Task: estimate the HSE result for SiSe4 [P-4].
Answer: calculated band gap 1.4 eV

Task: estimate the r²SCAN+rVV10 result for In3SnO6 [P-1].
Answer: volume 13 Å³/atom

Task: estimate the derived from Boltzmann transport at a constant relaxation time (r²SCAN's bands fitted to HSE06's, with spin-orbit coupling), and from Boltzmann transport with scattering in proportion to the density of states (r²SCAN's bands fitted to HSE06's, with spin-orbit coupling) result for Cu2HgSnTe4 [I-4].
Answer: Seebeck coefficient without doping at 300 K on which both models agree -158 μV/K

Task: estimate the r²SCAN result for a (221)-oriented surface of MnAl3N4 [P-43m].
Answer: surface energy 2.0 J/m2

Task: estimate the r²SCAN result for NaNi4O5 [P-1].
Answer: formation energy -1.2 eV/atom

Task: estimate the r²SCAN+U result for Zn3Mn5O8 [R-3m].
Answer: density 5.92 g/cm³ and energy above competing phases 52 meV/atom

Task: estimate the r²SCAN result for LaCuAsO [P4/nmm].
Answer: magnetic moment 0.0 μB/atom

Q: What does r²SCAN+U give for ZnTaMo3O8 [P21]?
A: The bulk modulus is 147 GPa.

Q: What does Boltzmann equation in the hybrid HSE06 give for MgCoCr4O8 [F-43m] (temperature: 300)?
A: The mean width of the phonons, as a share of their frequency, at 300 K by the Boltzmann equation in HSE06 is 0.40 % and the share of the lattice thermal conductivity that is tunnelling between modes at 300 K by the Boltzmann equation in HSE06 is 1.00 %.

Task: estimate the HSE result for Cs5GeSb2As [Pnma].
Answer: magnetic moment 0.0 μB/atom

Q: What does r²SCAN+U give for MnSi(BO3)2 [R-3]?
A: The density is 3.84 g/cm³ and the energy above competing phases is 59 meV/atom.

Task: estimate the GGA-PBEsol result for tetragonal PbWO4 (temperature: 300).
Answer: lattice thermal conductivity in its best direction at 300 K by the Boltzmann equation in PBEsol 1.46 W/(m K), mean lattice thermal conductivity with one isotope of each element at 300 K by the Boltzmann equation in PBEsol 1.42 W/(m K), share of the heat-carrying phonons' scattering that is by four-phonon collisions at 300 K by the Boltzmann equation in PBEsol 14.1 %, free path beyond which half of the heat is carried at 300 K by the Boltzmann equation in PBEsol 4.8 nm, lattice thermal conductivity along a at 300 K by the Boltzmann equation in PBEsol 1.46 W/(m K) and lattice thermal conductivity along b at 300 K by the Boltzmann equation in PBEsol 1.46 W/(m K)

Q: What does r²SCAN give for Th4Fe3H22 [P-43m]?
A: The volume is 9 Å³/atom.

Task: estimate the r²SCAN result for ScSbO4 [P2/c].
Answer: lattice thermal conductivity along a at 300 K by the Boltzmann equation in r2SCAN 15.14 W/(m K), lattice thermal conductivity along b at 300 K by the Boltzmann equation in r2SCAN 14.47 W/(m K), lattice thermal conductivity along c at 300 K by the Boltzmann equation in r2SCAN 18.07 W/(m K), free path beyond which half of the heat is carried at 300 K by the Boltzmann equation in r2SCAN 60.4 nm, mean lattice thermal conductivity with one isotope of each element at 300 K by the Boltzmann equation in r2SCAN 15.95 W/(m K) and share of the heat-carrying phonons' scattering that is by four-phonon collisions at 300 K by the Boltzmann equation in r2SCAN 2.3 %

Task: estimate the Boltzmann equation in r²SCAN result for Cu2BeSiSe4 [I-4] (temperature: 300).
Answer: mean lattice thermal conductivity in r2SCAN at 300 K 6.6 W/(m K), lattice thermal conductivity in its worst direction at 300 K by the Boltzmann equation in r2SCAN 6.49 W/(m K), ratio of the best direction's lattice thermal conductivity to the worst's at 300 K by the Boltzmann equation in r2SCAN 1.06, mean width of the phonons, as a share of their frequency, at 300 K by the Boltzmann equation in r2SCAN 1.65 % and share of the lattice thermal conductivity that is tunnelling between modes at 300 K by the Boltzmann equation in r2SCAN 1.60 %

Q: What does r²SCAN+rVV10 give for PbPoSe3 [R3m]?
A: The shear modulus is 17 GPa and the Young's modulus is 43 GPa.